Within DFT (r2SCAN), diffusion of B-site Ca via B vacancies in BN (F-43m) (zinc-blende, charge state -4) is found to have a migration barrier for 3D percolation of 4.05 eV.

Cl interstitial migration in GaSb (zinc-blende, charge state -1) was studied in RPA+ on r2SCAN's orbitals (remark: not checked against measurements), where its migration energy Em for 3D transport equals 1.09 eV.

Ar migration by the interstitial mechanism in ZnSe (zinc-blende, charge 0) was studied in hybrid DFT (HSE06) (remark: this method missed its lab check), where its migration energy Em for 3D transport equals 0.54 eV.

Nb migration by the vacancy mechanism in TiC (Fm-3m) (rock-salt, on Ti's site, paired with a vacancy of Ti) was studied in DFT (r2SCAN) (remark: The search reached its limit of time before it had tried every likely hop, so a lower path is likelier than usual; The C atoms round a vacancy of Ti can bond to each other in many ways, of which a search meets only some), where its migration barrier for 3D percolation equals 7.14 eV and its highest TS energy among impurity hops equals 6.58 eV.

Cl interstitial migration in AsGa (F-43m) (zinc-blende, charge state +1) was studied in DFT (r2SCAN), where its migration barrier for 3D percolation equals 1.20 eV.

Sb interstitial migration in In2O3 (bixbyite, charge state +5) was studied in DFT (r2SCAN) (remark: In r2SCAN a form with the displaced host atom further from the guest, or the host further rearranged, lies up to 1.4 eV below the lowest compact form; this method missed its lab check), where its migration energy Em for 3D transport equals 1.81 eV.

Sb interstitial migration in CSi (F-43m) (3C, charge state +3) was studied in DFT (r2SCAN) (remark: r2SCAN's barrier changed by -0.59 eV from the smaller supercell to the larger, so it may not be converged in the cell's size; In r2SCAN a form with the displaced host atom further from the guest, or the host further rearranged, lies up to 0.5 eV below the lowest compact form), where its migration barrier for 3D percolation equals 3.45 eV.

Fe interstitial migration in O2Ti (P4_2/mnm) (rutile, charge state +3, unpaired electrons: 3) was studied in DFT (r2SCAN) (remark: The test that the top is a first-order saddle didn't settle; If the spin changes on the way, to 5 unpaired electrons, the barrier in r2SCAN could be as low as 0.20 eV; In HSE06 the form with 5 unpaired electrons is 0.30 eV lower, and its own barrier is 0.24 eV), where its [0 0 1] migration barrier equals 0.79 eV and its upper bound on the 3D migration barrier equals 1.86 eV.

B interstitial migration in GeO2 (α-quartz, charge state +3) was studied in hybrid DFT (HSE06) (remark: r2SCAN's barrier changed by +0.32 eV from the smaller supercell to the larger, so it may not be converged in the cell's size; r2SCAN's value in the smaller cell, where this and the later corrections are taken, differs from the larger cell's by 0.32 eV; this method missed its lab check), where its [0 0 1] migration barrier equals 0.83 eV.

Cl interstitial migration in O4SiZr (zircon-type, charge state -1) was studied in DFT (r2SCAN) (remark: In r2SCAN a form with the displaced host atom further from the guest, or the host further rearranged, lies up to 0.5 eV below the lowest compact form; this method missed its lab check), where its [0 0 1] migration barrier equals 0.06 eV.

Within HSE06 on a learned potential's paths, F migration by the interstitial mechanism in Sr5(PO4)3F (P63/m) (charge: -1, path: the easiest) is found to have a diffusion energy barrier of 0.01 eV.

Within hybrid DFT (HSE06), In interstitial migration in AsB (F-43m) (zinc-blende, charge state +1) (remark: In r2SCAN another form that isn't compact lies up to 0.4 eV below the one that the barrier counts from) is found to have a migration energy along at least the [1 0 0] direction of 2.49 eV.

Be interstitial migration in HfO2 (monoclinic, charge state +2) was studied in RPA+ on r2SCAN's orbitals (remark: this method missed its lab check), where its [0 0 1] migration barrier equals 0.64 eV.

N interstitial migration in Al5O12Y3 (garnet, charge state -1) was studied in RPA+ on HSE06's orbitals (remark: this method missed its lab check), where its [1 1 -1] migration barrier equals 0.98 eV.

Within DFT (r2SCAN), Br interstitial migration in Ge (diamond-cubic, charge state +1) (remark: not checked against measurements) is found to have a migration energy Em for 3D transport of 1.66 eV.

Within hybrid DFT (HSE06), Ag interstitial migration in N4Si3 (P6_3/m) (β-phase, charge state +1) is found to have a [0 0 1] migration barrier of 0.07 eV.

Within DFT (r2SCAN), Zr migration by the interstitial mechanism in HfSiO4 (I41/amd) (zircon-type, charge +4) is found to have a [0 0 1] migration barrier of 1.39 eV and an upper bound on the 3D migration barrier of 2.21 eV.

La interstitial migration in TeZn (zinc-blende, charge state +3) was studied in DFT (r2SCAN) (remark: The r2SCAN search in the smaller supercell gave a path whose top lies 0.3 eV above this path's highest saddle in that same cell; this method missed its lab check), where its migration energy Em for 3D transport equals 0.65 eV.

Au migration by the interstitial mechanism in LaAlO3 (R-3c) (rhombohedral, charge +3) was studied in hybrid DFT (HSE06), where its migration barrier for 3D percolation equals 3.05 eV.

In interstitial migration in O3Y2 (Ia-3) (bixbyite, charge state +1) was studied in DFT (r2SCAN), where its migration barrier for 3D percolation equals 1.04 eV.

Within DFT (r2SCAN), Ca migration by the interstitial mechanism in Si (Fd-3m) (diamond-cubic, charge +2) is found to have a migration barrier for 3D percolation of 1.60 eV.

N interstitial migration in O2Zr (tetragonal, charge state +3) was studied in RPA+ on HSE06's orbitals (remark: The lowest form's or the saddle's largest moves, in the smaller cell and then in HSE06, add up to over 0.8 Å, so HSE06's value is less sure; In earlier runs, with structures that HSE06 relaxed itself, its barrier was 1.01 eV, so r2SCAN's may not suit this or the later methods; this method missed its lab check), where its migration energy Em for 3D transport equals 0.96 eV.

Ag interstitial migration in AlN (P6_3mc) (wurtzite, charge state +1) was studied in DFT (r2SCAN), where its energy barrier for migration within the (0 0 1) plane equals 0.91 eV and its upper bound on the 3D migration barrier equals 1.78 eV.

Within DFT (r2SCAN), K migration by the interstitial mechanism in SiGe (F-43m) (ordered zinc-blende, charge +1) is found to have a migration barrier for 3D percolation of 1.46 eV.

Within RPA+ on r2SCAN's orbitals, N interstitial migration in InP (zinc-blende, charge state +1, unpaired electrons: 2) (remark: If the spin changes on the way, to 0 unpaired electrons, the barrier in r2SCAN could be as low as 1.08 eV; If the spin changes on the way, to 0 unpaired electrons, the barrier in HSE06 could be as low as 1.18 eV; r2SCAN's gap at that k-point is only 0.33 eV in one structure, and the RPA is unsure at small gaps) is found to have a migration energy Em for 3D transport of 1.64 eV.

Within HSE06 on a learned potential's paths, F vacancy migration in Al6B3FFe3NaO30Si6 (R3m) (ion charge: -1, path: the easiest) is found to have a diffusion energy barrier of 5.39 eV.

Pd migration by the vacancy mechanism in CoSi2 (Fm-3m) (fluorite-type, on Co's site, paired with a vacancy of Co) was studied in DFT (r2SCAN), where its migration barrier for 3D percolation equals 2.61 eV and its highest TS energy among impurity hops equals 2.61 eV.

Fe interstitial migration in O3Sc2 (bixbyite, charge state +3, unpaired electrons: 5) was studied in RPA+ on r2SCAN's orbitals (remark: this method missed its lab check), where its migration energy Em for 3D transport equals 1.66 eV.

Within r2SCAN on a learned potential's paths, Al vacancy migration in AlY (Cmcm) (path: the easiest) is found to have a diffusion energy barrier of 0.51 eV.

Within hybrid DFT (HSE06), Si interstitial migration in S2W (P6_3/mmc) (bulk 2H, charge state 0) is found to have an energy barrier for migration within the (0 0 1) plane of 0.67 eV.

S vacancy migration in MgS (rock-salt, charge state +2) was studied in RPA+ on r2SCAN's orbitals (remark: not checked against measurements), where its E_mig for a single NN jump of 3.68 Å equals 1.85 eV.

Mn interstitial migration in ordered In0.5Ga0.5As (ordered zinc-blende, charge state +2, unpaired electrons: 5) was studied in hybrid DFT (HSE06), where its (0 0 1) in-plane migration barrier equals 0.79 eV.